Computed values

Compound & Space group & Case & Theory & Remark & Result & experiment \\
\hline
Au$_{3}$NiSr$_{2}$Zn$_{4}$ & Amm2, no. 38 & - & MACE-MPA-0 (machine-learned potential) & - & shear modulus (Hill average) 17.43 GPa; Young's modulus (Hill average) 47.68 GPa; highest zone-centre vibration of the computed cell 201.8 cm⁻¹; energy of mixing from SrAu2Zn2 and SrNi2Zn2 in the I4/mmm structure -12.17 meV/atom; Poisson's ratio (Hill average) 0.368; longitudinal speed of sound in a polycrystal 3.127 km/s & - \\
AlKSeTe & I2$_{1}$2$_{1}$2$_{1}$, no. 24 & uniaxial [010] strain of +2.4% & HSE06 hybrid DFT & - & volume 33.1 Å³/atom & - \\
Ag$_{2}$CaS$_{4}$ & I4$_{1}$/a, no. 88 & - & r2SCAN meta-GGA & - & density 4.285 g/cm³; mean distance to the nearest neighbour 2.454 Å; lattice constant a 7.055 Å; lattice constant c 11.96 Å; mean distance from the S site to its 2 nearest neighbours 2.386 Å & - \\
platinum diboride (PtB$_{2}$) & Pmmn, no. 59 & - & r2SCAN meta-GGA & - & volume 10.0 Å³/atom & - \\
zirconium silicate (ZrSiO$_{4}$) & I4$_{1}$/amd, no. 141 & - & r2SCAN meta-GGA & - & mean lattice thermal conductivity at 300 K 22.47 W/(m K); lattice thermal conductivity across the c axis at 300 K 21.33 W/(m K); lattice thermal conductivity along the c axis at 300 K 24.75 W/(m K); mean lattice thermal conductivity at 300 K with a single isotope of each element 22.94 W/(m K) & thermal conductivity = 6.1 W/(m K) (zircon, ceramic), thermal conductivity = 0.0401 W/(cm K) (zircon, single crystal, in the basal plane, 318.7 K, natural crystal with some impurity), thermal conductivity = 0.0392 W/(cm K) (zircon, single crystal, along c, 318.8 K, natural crystal with some impurity) \\
AlAs$_{2}$B$_{2}$P & Imm2, no. 44 & uniaxial [010] strain of +1.2% & PET-OMat-S (machine-learned potential) & - & lowest optical phonon at the zone centre (negative if imaginary) 162.3 cm⁻¹; mean lattice thermal conductivity at 300 K 96.17 W/(m K); mean lattice thermal conductivity at 300 K with a single isotope of each element 97.19 W/(m K) & - \\
AcGaO$_{4}$Sr & I4mm, no. 107 & - & DFT (PBEsol) & - & static dielectric constant 24.4 & - \\
calcium hexafluoroplumbate (CaPbF$_{6}$) & R-3, no. 148 & - & DD-r2SCANH & - & theoretical smallest direct gap 9.465 eV & - \\
AgCuLaZn$_{3}$ & P-6m2, no. 187 & - & DFT (PBEsol) & - & elastic constant C33 163.4 GPa; elastic constant C44 42.14 GPa; Drude plasma energy (mean over directions) 4.921 eV; Drude plasma energy (in the basal plane) 4.746 eV; Drude plasma energy (along c) 5.253 eV; resistivity times mean free path, ρλ (mean over directions) 12.74 10⁻¹⁶ Ω m² & - \\
CaCo2Si2 & I4/mmm & +1% uniaxial strain along [110] & BEEF-vdW & - & volume 15.1 Å³/atom & - \\
NbP$_{2}$Sc & R-3m, no. 166 & - & PBEsol+DMFT & - & largest lasting moment of a d shell in the paramagnet 0.138 μB; largest instantaneous moment of a d shell 1.744 μB; mass enhancement of the quasiparticles 1.092 & - \\
Cd$_{3}$Se$_{2}$Te & P3m1, no. 156 & biaxial ε$_{∥}$ = +3%, (0001) plane & r2SCAN meta-GGA & - & energy relative to the unstrained cell 12.90 meV/atom; mean in-plane stress, positive in tension 2.163 GPa & - \\
Mn$_{7}$Pd & Im-3m, no. 229 & - & r2SCAN meta-GGA & - & density of states within about 0.2 eV of the Fermi level 0.616 states/eV per atom; spin polarisation near the Fermi level -48.27 %; largest spin moment on one atom 4.008 μB & - \\
NiRu$_{2}$Y$_{3}$ & P4/mmm, no. 123 & - & PET-OMat-S (machine-learned potential) & - & elastic constant C44 30.88 GPa; Poisson's ratio (Hill average) 0.325; longitudinal speed of sound in a polycrystal 4.491 km/s; transverse speed of sound in a polycrystal 2.287 km/s; elastic Debye temperature 283.1 K & - \\
Cu$_{3}$Mg$_{2}$Nb & P4/mmm, no. 123 & - & HSE06 hybrid DFT & - & elastic constant C33 119.2 GPa; elastic constant C44 76.16 GPa; Poisson's ratio (Hill average) 0.281; longitudinal speed of sound in a polycrystal 5.018 km/s; transverse speed of sound in a polycrystal 2.769 km/s; elastic Debye temperature 369.7 K & - \\
F$_{6}$VZn & P312, no. 149 & at the lattice parameters of ZnNbF$_{6}$ & r2SCAN meta-GGA & without LO-TO splitting & highest zone-center phonon 609 cm-1 & - \\